Computed values

r²SCAN predicts that K at an interstitial site in YAl3N4 [Cm] (alloy with an ordered atomic arrangement) (remark: this charge state isn't settled) has a nearest-neighbour distance d_NN of K (neighbour: N), charge 0 of 2.42 Å.